First-principles data

Compound  System  Functional  Remark  Result
anatase TiO2 with 1 Zr for Ti in 8 formula units  (101) film at +2% biaxial strain, space group P1  DD-PBE0 on r2SCAN+rVV10 geometries  not checked against measurements  calculated E_gap 3.6 eV
lanthanum- and scandium-doped Pca2_1 HfO2 with the two dopants on 3.12% and 3.12% of the cation sites respectively and 1.56% of the O sites vacant for charge compensation  no applied stress, one SQS realization with cell contents Hf30LaScO63  HSE06 on r2SCAN+rVV10 geometries  not checked against measurements  calculated E_gap (counting any defect levels) 5.0 eV
parallel bilayer of PtS2 on H-MoTe2 in AbA BcA stacking  registry given bottom first, anions in caps, strained to a shared lattice constant a  HSE06 on r2SCAN+rVV10 geometries  not checked against measurements  calculated E_gap 1.2 eV
(Ca, Hf)-codoped w-Al0.75Sc0.25N with Ca on 2.08% and Hf on 2.08% of cation sites  zero external stress, single Al34Sc12HfCaN48 SQS cell, lowest-lying free (unconstrained) switching path found, 48-f.u. cell  HSE06 on r2SCAN+rVV10 geometries  -  calculated E_gap (at the transition state) 4.3 eV
nonpolar orthorhombic Pbcn polymorph of HfO2  +2% biaxial strain relative to the polar phase's (101) plane, lowest-energy orientation for this phase  r2SCAN+rVV10  not checked against measurements  calculated E_gap 5.6 eV
tetragonal (P42/nmc) ZrO2 with Sr on 3.12% of the cation sites and compensating vacancies on 1.56% of the O sites  clamped to the polar phase's (111) plane at +2% biaxial strain, in its own lowest orientation, one quasi-random Zr31SrO63 cell  HSE06 on r2SCAN+rVV10 geometries  not checked against measurements; the tetragonal cell is distorted, and is tetragonal only on average  calculated E_gap (counting any defect levels) 5.2 eV
O-deficient Sn-doped monoclinic ZrO2 (P21/c), 6.25% of cations replaced by Sn and 1.56% of O sites vacant without charge compensation  no applied stress, one SQS realization with cell contents Zr30Sn2O63  hybrid DFT (HSE06)  not checked against measurements  calculated E_gap (counting any defect levels) 3.4 eV
3-layer stack of BN in Ab Ba Ab stacking  sites labeled bottom to top, uppercase for anions and lowercase for cations  HSE06 on r2SCAN+rVV10 geometries  not checked against measurements  calculated E_gap 5.7 eV